Simulation summary

When the reaction O-H* + SiMe2(NMe2)2 → O-SiMe2(NMe2)* + HNMe2 (with further changes of bonds; SiMe2(NMe2)2 = bis(dimethylamino)dimethylsilane) on amorphous WO3 with 4.1 OH per nm² (a model of tungsten's native oxide) (1.46 nm² cell) is calculated with r²SCAN+rVV10 (remark: this method missed its lab check on barriers; a lower path may exist; one patch of a glass that a learned potential made; other bonds change too; the saddle may be that of another motion), the ETS relative to the separated reactants is -1.32 eV and the largest on-path barrier, referenced to a local minimum along the path is 0.36 eV.